Calculated properties

Within r2SCAN, Co2Al2Si in P-3m1, no. 164 is found to have a formation energy per atom of -0.45 eV per atom.
Rb3LaBr6 in R-3c, no. 167 was studied in r2SCAN, where its formation energy per atom equals -2.13 eV per atom.